Calculated properties

Compound, Space group, System, Functional, Remark, Result
amorphous In-Ga-Zn-O (In:Ga:Zn = 2:3:1), -, "O atom (bonded to 2 In and 1 Ga; to 1 In, 1 Ga and 1 Zn without the defect; 2.71 Å from the defect) at an O vacancy holding one H (charge +1; as H on metal; the missing O was bonded to 3 In; nearest metals In at 2.0 Å, In at 2.1 Å, In at 2.4 Å, Ga at 3.1 Å and Zn at 3.3 Å)", LAK on r2SCAN geometries, such values missed their lab check; a learned potential made the glass, oxygen-17 quadrupolar coupling C_Q 3.48 MHz
α-Al2O3, R-3c, "Hf on Al's site next to interstitial H, net spin 0 μB at charge 0 and 1 μB at charge -1", r²SCAN, "from an extrapolated curve; such barriers missed their lab check, and real ones can be far lower", Marcus activation energy for electron capture by the defect in charge state 0 0.13 eV
amorphous In-Ga-Zn oxide (In:Ga:Zn = 2:1:3), -, "O atom (neighbours Zn at 1.91 Å (which has 4 O), Zn at 1.92 Å (4 O), Zn at 1.98 Å (4 O), Zn at 2.07 Å (4 O)), defect-free, quenched sample 4, 1 eV broadening, energy scale calibrated to ZnO's measured peak", r2SCAN with half a core hole, such values missed their lab check; a learned potential made the glass, "O K-edge XANES onset energy at σ = 0.25 Mb 532.03 eV; E_centroid (O K-edge XAS, 528–548 eV) 539.01 eV; O K-edge XAS peak position (1st of 2 peaks) 535.3 eV; O K-edge NEXAFS peak energy (2nd peak out of 2) 540.8 eV"
gaseous Ti(OH)4, -, name: tetrahydroxotitanium, binary-encounter-Bethe (BEB) theory on G0W0 levels//ωB97X-D3(BJ), not checked against measurements, total electron ionization cross section at 12 eV 0.0701 Å²; total electron ionization cross section at 15 eV 1.24 Å²; total electron ionization cross section at 20 eV 3.61 Å²; total electron ionization cross section at 30 eV 7.10 Å²; total electron ionization cross section at 50 eV 10.5 Å²; total electron ionization cross section at 70 eV 11.7 Å²
amorphous In-Zn oxide (In:Zn = 5:1), -, "O atom (bonded to 3 In and 1 Zn; 3.87 Å from the defect) at interstitial H (charge -1; as H on metal; nearest metals In at 1.8 Å, Zn at 1.9 Å, In at 2.8 Å, Zn at 2.9 Å and In at 2.9 Å)", r²SCAN, "not checked against measurements; a learned potential made the glass; usually not the lowest form at this charge; without the cell's charged background, about 0.2 eV higher per unit of positive charge; with the core hole its sign may differ", initial-state ΔBE(O 1s) vs. the O mean in the defect-free film 0.13 eV; defect-induced initial-state shift in the O 1s binding energy of the same atom 0.19 eV
rhombohedral GaInO4Zn, R3m, "K_In, ordered structure, charge state -2, phonon-carrier scattering neglected, directionally averaged", r2SCAN + T-matrix and Boltzmann transport, "this method missed its lab check on dopants that give free carriers; the defect's scattering is probably a little low; the real, disordered material conducts heat much less well", defect concentration at which κ_latt(300 K) is 10% below its defect-free value 7e+19 per cm³
hexagonal NNb, P-6m2, "manganese diffusion by exchange with a vacancy, substitutional on the Nb site, paired with a Nb vacancy, chemical potentials limited by the elemental phases or spontaneous vacancy formation, competing compounds neglected", optB86b-vdW on r2SCAN geometries, the same calculation in r2SCAN missed its lab check; diffusion in real samples may be far faster, Nb-rich activation energy for diffusion via equilibrium vacancies 6.23 eV; N-rich activation energy for diffusion via equilibrium vacancies 3.56 eV
gaseous PtCl2(PMe3), -, name: dichloro(trimethylphosphine)platinum, G0W0@ωB97X-D3(BJ)//ωB97X-D3(BJ), not checked against measurements, "IE of occupied level 1, numbered from the top with degenerate levels merged 8.4 eV; IE of occupied level 2, numbered from the top with degenerate levels merged 9.0 eV; IE of occupied level 3, numbered from the top with degenerate levels merged 9.2 eV; IE of occupied level 4, numbered from the top with degenerate levels merged 10.4 eV; IE of occupied level 5, numbered from the top with degenerate levels merged 10.5 eV; IE of occupied level 6, numbered from the top with degenerate levels merged 10.8 eV"
luzonite-type Ga3AlAs4, -, "Bi on Al's site, an ordered alloy", r2SCAN with HSE06 band edges, -, most positive stable charge state 2 e; lowest stable charge state 0.00 e
HfO4Zr, Pc, "F_O–Sc_Hf, atomically ordered alloy, global-minimum geometry for each charge state q", HSE06, the supercell may bias an open shell's anisotropy; a charge isn't stable at this strain; not checked against measurements, ε(0/-1) − E_VBM at -2% biaxial (001) strain 5.550 eV
amorphous Ga-Zn-O with Ga:Zn = 2:1, -, hydroxyl's H at interstitial H (charge -1; with two electrons trapped on metals), HSE06 on r2SCAN geometries, "such values missed their lab check, which had only other elements; a learned potential made the glass; some sites may ionize in a larger cell; some sites aren't minima in HSE06; most sites include a lasting rearrangement of the glass", mean magnitude of the ²H quadrupolar coupling constant C_Q over 34 sites 0.248 MHz; minimum magnitude of the ²H quadrupolar coupling constant C_Q over 34 sites 0.168 MHz; upper end of the range of ²H C_Q magnitudes at 34 sites 0.314 MHz; standard deviation (1σ) of the magnitude of the ²H quadrupolar coupling constant C_Q over 34 sites 0.046 MHz; ⟨abs(C_Q)⟩ of ²H over 9 sites whose O is bonded to 2 Ga 0.260 MHz; ²H C_Q magnitude (mean of the 7 sites on O bonded to 1 Ga and 1 Zn) 0.279 MHz
[Cu(C6H15NO3)(H2O)]²⁺ + e⁻ ⇌ [Cu(C6H15NO3)(H2O)]⁺ couple (aq), -, "ligand, in any protonation state: triethanolamine", r2SCAN-D4/SMD//B3LYP-D4 with 12 explicit outer waters, the method's mean absolute error on like measurements is 0.30 V, standard electrode potential vs SHE -0.28 V
gas-phase dissociative electron attachment e⁻ + Sc(OH)(OEt)2 → Sc(OEt)2⁻ + OH, -, -, r2SCAN-D4//ωB97X-D3(BJ), not checked against measurements, thermodynamic threshold energy at 0 K 4.76 eV
GaSb, -, "V_Ga–H_i, minimum-energy configuration at every charge state", HSE06, not checked against measurements, "formation energy relative to the unstrained crystal at -1.5% hydrostatic volume strain, charge -1, Fermi energy at the valence band edge -68 meV; formation energy relative to the unstrained crystal at +1.5% hydrostatic volume strain, charge -1, Fermi energy at the valence band edge 51 meV; E_f(ε) − E_f(0) for charge state q = -1 with E_F at the VBM, biaxial strain ε = -2% in the (001) plane, most favorable orientation -297 meV; E_f(ε) − E_f(0) for charge state q = -1 with E_F at the VBM, biaxial strain ε = +2% in the (001) plane, most favorable orientation -136 meV; strain-induced shift in formation energy for the lowest-energy defect orientation, uniaxial stress along [110], -1% strain, q = -1, E_F = E_VBM -138 meV; strain-induced shift in formation energy for the lowest-energy defect orientation, uniaxial stress along [110], +1% strain, q = -1, E_F = E_VBM -40 meV"
H/Si(001)-(2×1) (fully covered apart from the reacting sites), -, "band of the antisymmetric Si-H stretch of SiH3 bonded to Ge (2 modes per cell) at the reacting site after the step SiH3CH3(g) → SiH3* + CH3* (at neighbouring atoms of two dimers in one row (bare Ge and bare Ge)), cell area 2.4 nm²", r2SCAN+rVV10, not checked against measurements; the product may have lower forms, surface-normal component of the infrared intensity per cell 7.0 km/mol
trigonal NTa2, P-31m, "Be_N, lowest-energy inequivalent site, rich limits bounded by the elemental phases or spontaneous vacancy formation, competing compounds not considered", PBEsol on r2SCAN geometries, not checked against measurements, "Be impurity formation energy in the Ta-rich limit, referenced to bulk Be 0.95 eV; Be impurity formation energy in the N-rich limit, referenced to bulk Be 4.12 eV"
NiSi, Pnma, "Al-Al pair (Al on Si's site), MnP type structure, 96-site supercell, 3.28 Å apart, on lattice sites 3.33 Å apart, sharing 2 host neighbours", PBEsol on rescaled r2SCAN geometries, not checked against measurements, binding energy (positive for attraction) -0.013 eV
clean (111) surface of copper, -, "Ti atom (bonded to 4 O) of intact adsorbed Ti(OiPr)4, 0.67 nm⁻² coverage", r2SCAN on r2SCAN+rVV10 geometries, -, "ground-state QTAIM charge of Ti 2.21 e; Bader charge on Ti in the core-hole state, including the charge of the hole 1.87 e; Bader electrons gained by the adsorbate upon core-hole creation (overestimates the charge transfer) 1.08"
polar orthorhombic HfO2 with Ce substituting for 12.5% of the cations, -, "(111) film with ε_xx = ε_yy = +2% in the film plane, one Hf28Ce4O64 SQS supercell, all polar units switched together via the tetragonal phase", r2SCAN+rVV10, this method missed its lab check; real films switch at far lower fields, "theoretical intrinsic coercivity from the steepest slope of the polarization-reversal path, forward 11.4 MV/cm; homogeneous-switching coercive field from the path's steepest slope, backward 12.1 MV/cm"
amorphous In-Ga-Zn-O (In:Ga:Zn = 3:1:2), -, "O atom (bonded to 2 In and 2 Zn; 2.72 Å from the defect) at an O vacancy holding one H (charge -1; as H on metal; the missing O was bonded to 3 In and 1 Ga; nearest metals In at 2.0 Å, Ga at 2.1 Å, In at 2.2 Å, In at 2.2 Å and Zn at 3.3 Å)", r²SCAN, "not checked against measurements; a learned potential made the glass; it may ionize in a larger cell; metals trap two of the electrons, and in HSE06 such forms are almost never as stable as charge +1; without the cell's charged background, about 0.2 eV higher per unit of positive charge; with the core hole its sign may differ", initial-state ΔBE(O 1s) vs. the O mean in the defect-free film -0.01 eV; defect-induced initial-state shift in the O 1s binding energy of the same atom -0.34 eV
GaP, -, "Cu_Ga, total magnetic moment 2 μB for q = 0 and 1 μB for q = -1", HISS, such values missed their lab check, "E_em for electron capture at q = 0 (vertical, if radiative) 2.01 eV; vertical defect-to-conduction-band transition energy, initial charge -1 2.29 eV; vertical photoluminescence energy for hole capture at charge -1 0.25 eV; vertical valence-band-to-defect transition energy, initial charge 0 0.53 eV"
a-Zr2Al2O7, -, "reaction Zr-O + NH3 → Zr-NH2 + H-O of one molecule with one Zr-O bond, attack at the Zr of one ZrO7 unit, on a typical 2.17 Å bond whose leaving O is linked to 1 Al and 2 Zr at 97° and 107° to it", PBE0-D3(BJ) on r2SCAN+rVV10 geometries, the same calculation in r2SCAN+rVV10 missed its lab check on reaction energies; a learned potential made the glass; other bonds change too; the search is unsure in glasses with a metal; the attacked bond doesn't fully break, E(product) − E(empty glass) − E(free molecule) 2.37 eV
amorphous Ga2O3, -, "Ga atom (bonded to 4 O; 2.49 Å from the defect) at interstitial H (charge -1; as H on metal; nearest metals Ga at 1.6 Å, Ga at 2.5 Å, Ga at 3.0 Å, Ga at 3.2 Å and Ga at 3.3 Å)", HSE06 on r2SCAN geometries, such values missed their lab check; a learned potential made the glass; usually not the lowest form at this charge; includes a lasting rearrangement of the glass, ⁷¹Ga QCC (C_Q) -20.0 MHz
cubic O3Y2, Ia-3, "Ca_Y–Si_Y, charge 0, C1 symmetry, local vibrational mode: the 3rd highest of 4, mainly a stretch of O-Si", RPBE at r2SCAN's lattice, "its lab check passed, but had no case like this", harmonic wavenumber ν̃ 738 cm-1